DFT results

HSE06 + Boltzmann transport with a constant mean free path run on Y3Ni6Al2 in Im-3m, r2SCAN structure (remark: not checked against measurements) finished: relative resistivity change in a transverse magnetic field (orbital effect, averaged over three axes, B times mean free path of 100 T nm) = 4.4 %, relative resistivity change in a transverse magnetic field (orbital effect, averaged over three axes, B times mean free path of 1000 T nm) = 74 %, longitudinal orbital MR (three-axis average, field × mean free path = 100 T nm) = 2.7 %, longitudinal orbital MR (three-axis average, field × mean free path = 1000 T nm) = 36 %
LAK + Boltzmann transport with a constant mean free path run on SnNbS2 in P63/mmc, r2SCAN structure (remark: not checked against measurements) finished: relative resistivity change in a transverse magnetic field (orbital effect, averaged over three axes, B times mean free path of 100 T nm) = 1.4 %, relative resistivity change in a transverse magnetic field (orbital effect, averaged over three axes, B times mean free path of 1000 T nm) = 25 %, longitudinal orbital MR (three-axis average, field × mean free path = 100 T nm) = 0.42 %, longitudinal orbital MR (three-axis average, field × mean free path = 1000 T nm) = 3.5 %
r2SCAN + Boltzmann transport with a constant mean free path run on SnLa in Cmcm, r2SCAN-optimized geometry with lattice parameters c < a < b (remark: not checked against measurements) finished: relative resistivity change in a transverse magnetic field (orbital effect, averaged over three axes, B times mean free path of 100 T nm) = 1.1 %, relative resistivity change in a transverse magnetic field (orbital effect, averaged over three axes, B times mean free path of 1000 T nm) = 39 %, longitudinal orbital MR (three-axis average, field × mean free path = 100 T nm) = 0.54 %, longitudinal orbital MR (three-axis average, field × mean free path = 1000 T nm) = 23 %
r2SCAN + Boltzmann transport with a constant mean free path run on Pd2SrSi2 in I4/mmm, relaxed using the r2SCAN functional (remark: not checked against measurements) finished: relative resistivity change in a transverse magnetic field (orbital effect, averaged over three axes, B times mean free path of 100 T nm) = 1.3 %, relative resistivity change in a transverse magnetic field (orbital effect, averaged over three axes, B times mean free path of 1000 T nm) = 33 %, longitudinal orbital MR (three-axis average, field × mean free path = 100 T nm) = 0.71 %, longitudinal orbital MR (three-axis average, field × mean free path = 1000 T nm) = 17 %
LAK + Boltzmann transport with a constant mean free path run on Pt5AlP in P4/mmm, r2SCAN structure (remark: not checked against measurements) finished: relative resistivity change in a transverse magnetic field (orbital effect, averaged over three axes, B times mean free path of 100 T nm) = 1.5 %, relative resistivity change in a transverse magnetic field (orbital effect, averaged over three axes, B times mean free path of 1000 T nm) = 46 %, longitudinal orbital MR (three-axis average, field × mean free path = 100 T nm) = 0.39 %, longitudinal orbital MR (three-axis average, field × mean free path = 1000 T nm) = 10 %
r2SCAN + Boltzmann transport with a constant mean free path run on Ag2La in Imma, r2SCAN-relaxed structure, a < b < c (remark: not checked against measurements) finished: relative resistivity change in a transverse magnetic field (orbital effect, averaged over three axes, B times mean free path of 100 T nm) = 2.8 %, relative resistivity change in a transverse magnetic field (orbital effect, averaged over three axes, B times mean free path of 1000 T nm) = 68 %, longitudinal orbital MR (three-axis average, field × mean free path = 100 T nm) = 0.93 %, longitudinal orbital MR (three-axis average, field × mean free path = 1000 T nm) = 19 %
LAK + Boltzmann transport with a constant mean free path run on cubic Laves phase Au2Na, relaxed using the r2SCAN functional (remark: not checked against measurements) finished: relative resistivity change in a transverse magnetic field (orbital effect, averaged over three axes, B times mean free path of 100 T nm) = 1.2 %, relative resistivity change in a transverse magnetic field (orbital effect, averaged over three axes, B times mean free path of 1000 T nm) = 42 %, longitudinal orbital MR (three-axis average, field × mean free path = 100 T nm) = 0.49 %, longitudinal orbital MR (three-axis average, field × mean free path = 1000 T nm) = 25 %
r2SCAN+SOC + Boltzmann transport with a constant mean free path run on Ni3Sn-type La3Al in P63/mmc, r2SCAN structure (remark: not checked against measurements) finished: relative resistivity change in a transverse magnetic field (orbital effect, averaged over three axes, B times mean free path of 100 T nm) = 4.0 %, relative resistivity change in a transverse magnetic field (orbital effect, averaged over three axes, B times mean free path of 1000 T nm) = 70 %, longitudinal orbital MR (three-axis average, field × mean free path = 100 T nm) = 1.1 %, longitudinal orbital MR (three-axis average, field × mean free path = 1000 T nm) = 17 %
LAK + Boltzmann transport with a constant mean free path run on Mg3Co2Ga7 in C2/c, r2SCAN structure, axes a < c < b (remark: not checked against measurements) finished: relative resistivity change in a transverse magnetic field (orbital effect, averaged over three axes, B times mean free path of 100 T nm) = 5.2 %, relative resistivity change in a transverse magnetic field (orbital effect, averaged over three axes, B times mean free path of 1000 T nm) = 100 %, longitudinal orbital MR (three-axis average, field × mean free path = 100 T nm) = 2.8 %, longitudinal orbital MR (three-axis average, field × mean free path = 1000 T nm) = 43 %
r2SCAN+SOC + Boltzmann transport with a constant mean free path run on InTi2N MAX phase, relaxed using the r2SCAN functional (remark: not checked against measurements) finished: relative resistivity change in a transverse magnetic field (orbital effect, averaged over three axes, B times mean free path of 100 T nm) = 2.3 %, relative resistivity change in a transverse magnetic field (orbital effect, averaged over three axes, B times mean free path of 1000 T nm) = 54 %, longitudinal orbital MR (three-axis average, field × mean free path = 100 T nm) = 0.39 %, longitudinal orbital MR (three-axis average, field × mean free path = 1000 T nm) = 6.7 %
r2SCAN+SOC + Boltzmann transport with a constant mean free path run on 1T-palladium ditelluride, relaxed using the r2SCAN functional (remark: not checked against measurements; without dispersion, so weakly bound layers or chains may lie too far apart) finished: relative resistivity change in a transverse magnetic field (orbital effect, averaged over three axes, B times mean free path of 100 T nm) = 1.9 %, relative resistivity change in a transverse magnetic field (orbital effect, averaged over three axes, B times mean free path of 1000 T nm) = 55 %, longitudinal orbital MR (three-axis average, field × mean free path = 100 T nm) = 1.3 %, longitudinal orbital MR (three-axis average, field × mean free path = 1000 T nm) = 38 %
LAK + Boltzmann transport with a constant mean free path run on CoTe2 (cobalt ditelluride) in P-3m1, relaxed using the r2SCAN functional (remark: not checked against measurements; without dispersion, so weakly bound layers or chains may lie too far apart) finished: relative resistivity change in a transverse magnetic field (orbital effect, averaged over three axes, B times mean free path of 100 T nm) = 0.29 %, relative resistivity change in a transverse magnetic field (orbital effect, averaged over three axes, B times mean free path of 1000 T nm) = 14 %, longitudinal orbital MR (three-axis average, field × mean free path = 100 T nm) = 0.21 %, longitudinal orbital MR (three-axis average, field × mean free path = 1000 T nm) = 11 %
LAK + Boltzmann transport with a constant mean free path run on Pd5B2 in C2/c, r2SCAN-relaxed structure, b < c < a (remark: not checked against measurements) finished: relative resistivity change in a transverse magnetic field (orbital effect, averaged over three axes, B times mean free path of 100 T nm) = 2.7 %, relative resistivity change in a transverse magnetic field (orbital effect, averaged over three axes, B times mean free path of 1000 T nm) = 59 %, longitudinal orbital MR (three-axis average, field × mean free path = 100 T nm) = 1.3 %, longitudinal orbital MR (three-axis average, field × mean free path = 1000 T nm) = 26 %
r2SCAN+SOC + Boltzmann transport with a constant mean free path run on RhLaAs in I41md, relaxed using the r2SCAN functional (remark: not checked against measurements) finished: relative resistivity change in a transverse magnetic field (orbital effect, averaged over three axes, B times mean free path of 100 T nm) = 1.6 %, relative resistivity change in a transverse magnetic field (orbital effect, averaged over three axes, B times mean free path of 1000 T nm) = 43 %, longitudinal orbital MR (three-axis average, field × mean free path = 100 T nm) = 0.41 %, longitudinal orbital MR (three-axis average, field × mean free path = 1000 T nm) = 10 %
HSE06 + Boltzmann transport with a constant mean free path run on Ga9Rh2 in Pc, geometry optimized at the r²SCAN level, axis convention b < a < c (remark: not checked against measurements) finished: relative resistivity change in a transverse magnetic field (orbital effect, averaged over three axes, B times mean free path of 100 T nm) = 3.0 %, relative resistivity change in a transverse magnetic field (orbital effect, averaged over three axes, B times mean free path of 1000 T nm) = 65 %, longitudinal orbital MR (three-axis average, field × mean free path = 100 T nm) = 1.3 %, longitudinal orbital MR (three-axis average, field × mean free path = 1000 T nm) = 24 %
LAK + Boltzmann transport with a constant mean free path run on Sn2ZnLu in P4/nmm, relaxed using the r2SCAN functional (remark: not checked against measurements) finished: relative resistivity change in a transverse magnetic field (orbital effect, averaged over three axes, B times mean free path of 100 T nm) = 2.9 %, relative resistivity change in a transverse magnetic field (orbital effect, averaged over three axes, B times mean free path of 1000 T nm) = 70 %, longitudinal orbital MR (three-axis average, field × mean free path = 100 T nm) = 1.8 %, longitudinal orbital MR (three-axis average, field × mean free path = 1000 T nm) = 38 %
LAK + Boltzmann transport with a constant mean free path run on Rh3Te4 in C2/m, r2SCAN structure, axes b < c < a (remark: not checked against measurements) finished: relative resistivity change in a transverse magnetic field (orbital effect, averaged over three axes, B times mean free path of 100 T nm) = 1.5 %, relative resistivity change in a transverse magnetic field (orbital effect, averaged over three axes, B times mean free path of 1000 T nm) = 41 %, longitudinal orbital MR (three-axis average, field × mean free path = 100 T nm) = 1.0 %, longitudinal orbital MR (three-axis average, field × mean free path = 1000 T nm) = 28 %
LAK + Boltzmann transport with a constant mean free path run on Pt5ZnP in P4/mmm, r2SCAN structure (remark: not checked against measurements) finished: relative resistivity change in a transverse magnetic field (orbital effect, averaged over three axes, B times mean free path of 100 T nm) = 1.5 %, relative resistivity change in a transverse magnetic field (orbital effect, averaged over three axes, B times mean free path of 1000 T nm) = 31 %, longitudinal orbital MR (three-axis average, field × mean free path = 100 T nm) = 0.48 %, longitudinal orbital MR (three-axis average, field × mean free path = 1000 T nm) = 13 %
r2SCAN + Boltzmann transport with a constant mean free path run on hcp lead, relaxed using the r2SCAN functional (remark: not checked against measurements) finished: relative resistivity change in a transverse magnetic field (orbital effect, averaged over three axes, B times mean free path of 100 T nm) = 1.5 %, relative resistivity change in a transverse magnetic field (orbital effect, averaged over three axes, B times mean free path of 1000 T nm) = 28 %, longitudinal orbital MR (three-axis average, field × mean free path = 100 T nm) = 0.81 %, longitudinal orbital MR (three-axis average, field × mean free path = 1000 T nm) = 13 %
HSE06 + Boltzmann transport with a constant mean free path run on LuPd2Sn in Fm-3m, r2SCAN structure (remark: not checked against measurements) finished: relative resistivity change in a transverse magnetic field (orbital effect, averaged over three axes, B times mean free path of 100 T nm) = 1.2 %, relative resistivity change in a transverse magnetic field (orbital effect, averaged over three axes, B times mean free path of 1000 T nm) = 33 %, longitudinal orbital MR (three-axis average, field × mean free path = 100 T nm) = 0.80 %, longitudinal orbital MR (three-axis average, field × mean free path = 1000 T nm) = 21 %
r2SCAN+SOC + Boltzmann transport with a constant mean free path run on Bi2Ge3Te6 in R3m, relaxed using the r2SCAN functional (remark: not checked against measurements; without dispersion, so weakly bound layers or chains may lie too far apart; its Fermi surface is small, so slight doping could change this greatly; it has a gap, or nearly one, in some functional, so may be no metal) finished: relative resistivity change in a transverse magnetic field (orbital effect, averaged over three axes, B times mean free path of 100 T nm) = 9.2 %, relative resistivity change in a transverse magnetic field (orbital effect, averaged over three axes, B times mean free path of 1000 T nm) = 220 %, longitudinal orbital MR (three-axis average, field × mean free path = 100 T nm) = 3.3 %, longitudinal orbital MR (three-axis average, field × mean free path = 1000 T nm) = 37 %
HSE06 + Boltzmann transport with a constant mean free path run on Al3Zr2 in Fdd2, r2SCAN-optimized geometry with lattice parameters c < a < b (remark: not checked against measurements) finished: relative resistivity change in a transverse magnetic field (orbital effect, averaged over three axes, B times mean free path of 100 T nm) = 1.4 %, relative resistivity change in a transverse magnetic field (orbital effect, averaged over three axes, B times mean free path of 1000 T nm) = 42 %, longitudinal orbital MR (three-axis average, field × mean free path = 100 T nm) = 0.48 %, longitudinal orbital MR (three-axis average, field × mean free path = 1000 T nm) = 15 %
HSE06 + Boltzmann transport with a constant mean free path run on Al2CuIr in Cmme, r2SCAN cell and atomic positions, with b > c > a (remark: not checked against measurements) finished: relative resistivity change in a transverse magnetic field (orbital effect, averaged over three axes, B times mean free path of 100 T nm) = 0.76 %, relative resistivity change in a transverse magnetic field (orbital effect, averaged over three axes, B times mean free path of 1000 T nm) = 48 %, longitudinal orbital MR (three-axis average, field × mean free path = 100 T nm) = 0.20 %, longitudinal orbital MR (three-axis average, field × mean free path = 1000 T nm) = 4.3 %
PBEsol + Boltzmann transport with a constant mean free path run on MgHg in Pm-3m, r2SCAN structure (remark: not checked against measurements) finished: relative resistivity change in a transverse magnetic field (orbital effect, averaged over three axes, B times mean free path of 100 T nm) = 1.7 %, relative resistivity change in a transverse magnetic field (orbital effect, averaged over three axes, B times mean free path of 1000 T nm) = 35 %, longitudinal orbital MR (three-axis average, field × mean free path = 100 T nm) = 0.97 %, longitudinal orbital MR (three-axis average, field × mean free path = 1000 T nm) = 21 %